First-principles data

Formula; Case; Functional; Remark; Result
near-interface dangling-bond defect on a Si atom bonded to three O atoms, in SiO₂ on (001) silicon (model 3); 3.6 Å into the amorphous SiO2 from interface 2, total charge 0, reaction: Si• + H2O → Si-OH + H; r²SCAN; "one path at one site in one model; the bonds that change differ from those named; the products have a lower arrangement; only H's modes are counted; not checked against measurements"; "zero-point energy of the transition state minus that of the reactant state, with hydrogen -0.276 eV; zero-point correction to the forward migration or reaction barrier for ²H -0.195 eV; ZPVE correction to the reverse reaction barrier with H 0.009 eV; zero-point vibrational energy correction to the reverse activation barrier, deuterium isotope 0.006 eV; reaction ZPE change, products minus reactants, with ¹H -0.285 eV; ZPE correction to ΔE_rxn with D in place of H -0.201 eV"
the reaction Si2Cl6* → 2 SiCl3* on Ni/Si-terminated NiSi(111) precovered with 7.8 Ni per nm²; 1.16 nm² cell; rev-vdW-DF2; "this method missed its lab check on clean surfaces' barriers; an adsorbed state may be short-lived; the path may rise further; only an estimate, as no saddle converged; the top lies below the separated reactants or products"; activation barrier relative to the adsorbed reactant -0.07 eV
Si-N bond breaking by 2 HF (aqueous, Si3N4 cluster model Si(NH₂)(OH)₂-N(SiH₃)₂); associative mechanism, 3 additional explicit waters, preformed etchant complex at 1 mol/L; ωB97M-V/C-PCM//B3LYP-D4; "this method missed its lab check; the change with temperature is unreliable; probably overstates the barrier, as another protonated group would leave first; ωB97M-V's Si-N barriers are far below those from measured etch rates"; log10 k (Eyring, per bond, k in s⁻¹, 80 °C, 1 M preassociated etchant) 6.9
amorphous In-Ga-Zn oxide (In:Ga:Zn = 1:1:2); "Zn atom (bonded to 4 O; to 5 O without the defect; 2.25 Å from the defect) at an O vacancy (charge +2; the missing O was bonded to 4 Zn; nearest metals Zn at 2.2 Å, Zn at 2.5 Å, Zn at 2.6 Å, Ga at 3.3 Å and Ga at 3.6 Å)"; r²SCAN; "not checked against measurements; a learned potential made the glass; without the cell's charged background, about 0.2 eV higher per unit of positive charge; with the core hole its sign may differ"; "Zn 1s XPS binding energy shift (initial-state approximation) referenced to the mean of all Zn sites in the defect-free film 0.25 eV; initial-state contribution to the Zn 1s binding energy shift, referenced to the same atom with no defect present 0.53 eV"